Simulation summary

Calculations on the (100) face of SrCuCo₂F₈ (Cmmm, No. 65) (t_film = 10.2 Å) with HSE06 yield a conduction band minimum below the vacuum level of 4.94 eV. With r²SCAN+D3(BJ), we obtain for the (100) face of Cs₂CaI₄ (I4/mmm, No. 139) (t_film = 15.1 Å) a specific surface energy of 0.18 J m-2. Calculations on the (110) face of Nb₄Mo₃Cr (P4/mmm, No. 123) (t_film = 6.7 Å) with SOGGA (remark: doubtful) yield a mean density of states in a window of roughly ±0.2 eV centred on EF of 1.075 states/eV per atom and a spin polarization around the Fermi energy of 6.85 %. With HSEsol+SOC, we obtain for the (110) face of RuPdAs (F4̄3m, No. 216) (t_film = 6.1 Å) a theoretical band gap of 0.00 eV.